DFT results

Q: What does r2SCAN give for Zr3As (No. 86)?
A: The shear modulus is 62.8 GPa, the Young's modulus is 161 GPa, the Poisson ratio is 0.28, the density is 6.97 g/cm³, the hydrostatic bulk modulus is 124 GPa and the universal anisotropy index is 0.01.

Task: estimate the r2SCAN result for Ti5O (No. 15).
Answer: shear modulus 34.6 GPa, Young's modulus 96.1 GPa, Poisson ratio 0.39, density 4.75 g/cm³, hydrostatic bulk modulus 144 GPa and universal anisotropy index 28